formula	space group	functional	result
Hf<sub>6</sub>AlN	R-3	r2SCAN	ρλ figure of merit along the worst transport axis 23.1 ×10⁻¹⁶ Ω m²
LiY5S8	I-4	r²SCAN shifted to the HSE06 gap	lowest photon energy with direct absorption coefficient α<sub>dir</sub> ≥ 1 μm⁻¹ 3.19 eV; calculated absorption onset energy minus bandgap 0.27 eV; lowest photon energy with direct absorption coefficient α<sub>dir</sub> ≥ 10 μm⁻¹ 3.68 eV; α<sub>dir</sub>(589 nm) 0.00 per μm; ideal solar cell efficiency η (thickness L = 0.5 μm, direct absorption) 3.4 %
RbNpSe<sub>2</sub>	R-3m	r²SCAN+rVV10	in-plane (ab) electron effective mass 0.42 m_0; effective mass of electrons along the crystallographic c axis 0.73 m_0
Ti<sub>2</sub>Mo<sub>5</sub>	R-3m	r2SCAN	ω<sub>p</sub> 5.23 eV; Fermi velocity v<sub>F</sub> (rms) 4.68 ×10⁵ m/s; figure of merit ρ<sub>0λ</sub> 9.25 ×10⁻¹⁶ Ω m²; minimum plasma frequency 5.06 eV; maximum Drude plasma frequency 5.57 eV; product of resistivity and electron mean free path along the most favourable axis 8.29 ×10⁻¹⁶ Ω m²
AuSnAsTe<sub>3</sub>	P2<sub>1</sub>/m	r²SCAN+rVV10	average Au Bader charge -0.29 e; average Sn Bader charge 0.71 e; average As Bader charge 0.20 e; average Te Bader charge -0.21 e
V<sub>2</sub>CrZn	P4/mmm	r2SCAN	Fermi-level DOS projected onto V 3d orbitals (per eV per V atom) 0.30; Fermi-level DOS projected onto Cr 3d orbitals (per eV per Cr atom) 0.15; Fermi-level DOS projected onto Zn 3d orbitals (per eV per Zn atom) 0.007
Bi2CoPd3O8	P-1	r²SCAN+U	net spin moment 0.00 Bohr magnetons per atom
NaCeAgS<sub>3</sub>	P2<sub>1</sub>/m	r2SCAN	NN Ag–S separation 2.50 angstrom; NN Ce–S separation 2.64 angstrom; NN Na–S separation 2.82 angstrom
SrReH9	P63/mmc	r2SCAN	electric field gradient (EFG) V<sub>zz</sub> at strontium nuclei -1.54 ×10²¹ V/m²; Sr-site field-gradient asymmetry parameter 0.00; Sr NQCC (absolute value) 11.3 MHz; highest Sr NQR frequency 1.89 MHz; electric field gradient (EFG) V<sub>zz</sub> at rhenium nuclei 4.67 ×10²¹ V/m²; Re-site field-gradient asymmetry parameter 0.00
Sc<sub>2</sub>Te<sub>3</sub>	R-3	r²SCAN+rVV10	conduction-band effective mass 1.00 m_0
Au<sub>8</sub>ZnAl<sub>2</sub>	P-1	r2SCAN	average Au Bader charge -0.59 e; average Zn Bader charge 0.68 e; average Al Bader charge 2.02 e
ordered Ba<sub>2.5</sub>Sr<sub>0.5</sub>Zn<sub>2</sub>	P4/mmm	r2SCAN	spectral extent of optical hyperbolicity 0.00 eV; average interband contribution to Im(ε) in the 800–2500 nm range 30
La<sub>2</sub>NiIr<sub>3</sub>Si<sub>4</sub>	P-4m2	r2SCAN	Ni NQCC (absolute value) 15.1 MHz; highest Ni NQR frequency 7.57 MHz
NbNiRuRh	Pmmm	r2SCAN	Fermi-level DOS projected onto Nb 4d orbitals (per eV per Nb atom) 0.30; Fermi-level DOS projected onto Ni 3d orbitals (per eV per Ni atom) 0.71; Fermi-level DOS projected onto Ru 4d orbitals (per eV per Ru atom) 0.99; Fermi-level DOS projected onto Rh 4d orbitals (per eV per Rh atom) 0.80
Cu<sub>3</sub>Au<sub>5</sub>	Cmmm	r2SCAN	ΔE<sub>f</sub> -0.03 eV/atom
Cs<sub>4</sub>MnAs<sub>2</sub>Cl<sub>12</sub>	R-3m	r²SCAN+U+rVV10	NN As–Cl separation 2.32 angstrom; NN Mn–Cl separation 2.52 angstrom; NN Cs–Cl separation 3.54 angstrom